Computed values

Q: What does r2SCAN+rVV10 give for monolayer MoS₂ with 11.5 F per nm² adsorbed (1.40 nm^2 surface supercell) (remark: a rebuilt layer, which a real surface needn't reach; from a provisional projection; its electronic state is in doubt)?
A: The avg. F-Mo ICOHP (added F bonded to 1 Mo, ≥1 of them over 0.6 Å above it) is -6.01 eV and the mean F–Mo bond index ICOBI for added F located more than 0.6 Å below the topmost of its 1 bonded Mo is 0.78.

Q: What does r2SCAN+rVV10 give for the initially clean (010) facet of α-phase MoO₃ with HF adsorbed to a surface density of 10.8 × 10¹⁴ molecules/cm² (1.29 nm^2 surface supercell) (remark: a rebuilt layer, which a real surface needn't reach; from a provisional projection; the slab may be too thin)?
A: The average ICOHP of the F-Mo bonds for added F coordinated to 1 Mo is -5.86 eV and the mean ICOBI per F–Mo bond, added F with 1 Mo neighbors is 0.76.